Calculated properties

| Compound | Space group | Method | Result |
|---|---|---|---|
| LaNiSb$_{2}$ | #129 | r²SCAN | closest Ni–Sb contact distance 2.54 Å; minimum Sb–Sb interatomic distance 3.13 Å; closest La–Ni contact distance 3.30 Å |
| BaCu$_{4}$Ga$_{6}$ | #187 | r²SCAN | mean atomic volume 16.8 Å^3/atom |